Simulation summary

Task: estimate the r²SCAN+rVV10 result for Cu (001)/YAlO$_{3}$ (100).
Answer: spacing 1.89 Å

Q: What does r²SCAN+rVV10 give for PtF$_{4}$ (100) on an AgCoO$_{2}$ (0001) substrate?
A: The work of separation is 1.91 J/m², the shortest distance across is 2.21 Å and the interface dipole is 6.50 eV.

Task: estimate the r²SCAN+rVV10 result for Fm-3m TbTe(100) on P4mm PbTiO3(210).
Answer: shortest distance across 2.24 Å and interface dipole 0.215 eV

Q: What does r²SCAN+rVV10 give for Cmc21 Rb2S3(100) on I-42d CuGaS2(110)?
A: The work of separation is 0.774 J/m², the shortest distance across is 2.34 Å and the interface dipole is -1.32 eV.